Calculated properties

Task: estimate the r2SCAN+rVV10 result for tin ditelluride (SnTe2) (P-3m1, No. 164).
Answer: dip position in the reflection spectrum 450 nm and reflectivity at the dip wavelength 32 %

Task: estimate the DFT (r2SCAN) result for Sc2ZrO (Cmmm).
Answer: single-crystal elastic constant C44 37.9 GPa, single-crystal elastic constant C55 84.6 GPa and single-crystal elastic constant C66 79.8 GPa

Task: estimate the r2SCAN+rVV10 result for C15H15MnN4O5 (P-1, No. 2).
Answer: mean Bader basin volume V_Bader of Mn 7.9 Å^3, mean Bader basin volume V_Bader of C 9.2 Å^3, mean Bader basin volume V_Bader of O 18.1 Å^3, mean Bader basin volume V_Bader of N 10.6 Å^3 and mean Bader basin volume V_Bader of H 6.3 Å^3

Task: estimate the r2SCAN+U result for Cs2NpO2Br4 (C2/m).
Answer: net magnetic moment μ 0.11 μ_B/atom

Task: estimate the r2SCAN+rVV10 result for C6H7ClN2O3 (P21/c).
Answer: hole effective mass along [010] 12 m_e and effective hole mass along the crystallographic c axis 38 m_e

Task: estimate the DFT (r2SCAN) result for CaIn4Sn (Cmcm, No. 63).
Answer: lightness (L*) 93, a* coordinate in CIELAB color space 0.00, CIELAB b* 2 and C*_ab 2

Q: What does DFT (r2SCAN) give for Ca6CuZn5 (Cmmm, No. 65)?
A: The spectral width of the indefinite-permittivity range is 0.00 eV and the average interband ε₂ between 800 and 2500 nm is 13.

Task: estimate the r2SCAN+rVV10 result for C4H6CuN3 (I-42d, No. 122).
Answer: m_e* (∥ ab) 4.8 m_e and electron mass parallel to the c-axis 1.6 m_e

Task: estimate the r2SCAN+rVV10 result for K2LiSbS4 (I-42m).
Answer: formation energy from the elements -1.05 eV/atom

Task: estimate the DFT (r2SCAN) result for WNi3Pd2 (Cmmm, No. 65).
Answer: reflectance (λ = 450 nm) 67 %, reflectance (λ = 550 nm) 68 %, reflectance (λ = 633 nm) 66 % and reflectance (λ = 650 nm) 65 %

Q: What does r2SCAN shifted to the HSE06 gap give for NaTlF4 (P4/mmm, No. 123)?
A: The direct absorption onset at α = 1 μm⁻¹ is 4.64 eV, the theoretical excess of the optical onset over the energy gap is 0.69 eV, the direct absorption onset at α = 10 μm⁻¹ is 4.94 eV, the 589 nm absorption coefficient due to k-conserving transitions is 0.00 per μm and the ideal PCE at 0.5 μm absorber thickness (direct transitions only) is 0.0 %.

Q: What does r2SCAN+rVV10 give for ordered FeTe0.75Se0.25 (Imm2, No. 44)?
A: The mean Bader basin volume V_Bader of Fe is 13.4 Å^3, the mean Bader basin volume V_Bader of Te is 36.0 Å^3 and the mean Bader basin volume V_Bader of Se is 29.7 Å^3.

Q: What does DFT (r2SCAN) give for La2Pd3PtP4 (P-4m2)?
A: The La-5d N(E_F) per eV per La atom is 0.26, the La-4f N(E_F) per eV per La atom is 0.073, the Pd-4d N(E_F) per eV per Pd atom is 0.21, the Pt-5d N(E_F) per eV per Pt atom is 0.34 and the P-3p N(E_F) per eV per P atom is 0.27.

Q: What does DFT (r2SCAN) give for CaY2CSb (P4/mmm, No. 123)?
A: The real part ε_1 of the complex permittivity for 633 nm light is 4.0 and the imaginary permittivity ε″ at 633 nm is 7.6.

Q: What does r2SCAN+rVV10 give for Lu2CdSe4 (Fd-3m, No. 227)?
A: The B/G is 3.11, the longitudinal sound velocity is 3.65 km s⁻¹, the v_t is 1.73 km s⁻¹, the average sound velocity is 1.94 km s⁻¹, the θ_Debye is 193 K and the minimal lattice thermal conductivity (k_min) is 0.44 W/m·K.

Task: estimate the DFT (r2SCAN) result for AuRhSe2 (R-3m, No. 166).
Answer: band gap pressure coefficient -13.1 meV/GPa, theoretical change in band gap per unit volumetric strain 1.14 eV, theoretical a_V (lowest direct gap) 0.38 eV and incompressibility K 86.4 GPa